Simulation summary

formula; symmetry; system; method; remark; result
InGaZnO4; P2/m; Ga on Zn's site next to Li on Zn's site, with its cations ordered, in its lowest form at each charge; DFT-r2SCAN; not checked against measurements; "lowest principal elastic dipole moment at charge 0 (positive sign: defect expands the lattice) -5.6 eV; intermediate eigenvalue of the elastic dipole tensor in charge state 0 (positive for lattice expansion) -4.6 eV; largest principal value of the elastic dipole tensor in charge state 0 (positive for lattice expansion) -4.2 eV"
amorphous SiO2 film surface with an areal OH density of 4.1/nm²; -; "reaction O-H* + HfI4 → O-HfI3* + HI at a full inhibitor layer of bis(dimethylamino)dimethylsilane (bound by SiMe2(NMe2)2 + H* → SiC4H12N* + C2H7N; 2.1 per nm²), less one molecule per cell,, 1.45 nm² cell"; HSE06-D3(BJ)//r²SCAN+rVV10; "not checked against measurements; an unconfirmed saddle; one patch of a glass that a learned potential made; the reference layer relaxed to a lower form; the slab has a lower form"; "ΔE_TS (vs. separated reactants) -0.47 eV; surface reaction barrier starting from the adsorbed state 0.66 eV; ΔE‡ shift of the TS level by the inhibitor (inhibited − uninhibited, best site on each) 0.47 eV"